DFT results

Q: What does r2SCAN meta-GGA give for neutral scandium on the indium site (Sc_In) in ScIrCoIn (F-43m, cubic) (relative to the pure elements, supercell of 32 atoms)?
A: The defect formation energy is -1.00 eV.

Task: estimate the DFT (PBEsol) result for a neutral Cu vacancy in CuI3 (P-1) (32-atom cell, Cu-rich).
Answer: defect formation energy 0.57 eV